Calculated properties

We ran rVV10 on TiHf₃SSe₇ [P3m1] and found that its K_0 is 36 GPa.

When NdNi₄Ag [F4̄3m] is calculated with DFT (PBEsol), the K_0 is 149 GPa.